Simulation summary

Ga2PtPdCa (I-4m2) by r2SCAN → formation energy per atom -0.83 eV/atom
LaPdNiZn (R3m) by vdW-DF → density of states within about 0.2 eV of the Fermi energy 0.521 states/eV per atom, ⟨vF⟩ 4.331 10⁵ m/s